First-principles data

At the PET-OMat-S (machine-learned potential) level, the (010) facet of MnP-type PtGe (5.6 Å film) shows a surface energy of 1.02 J/m².

According to DFT (PBE), the (100) facet of In₃P₂As (space group I4̄m2) (8.5 Å film) has a surface energy of 0.53 J/m².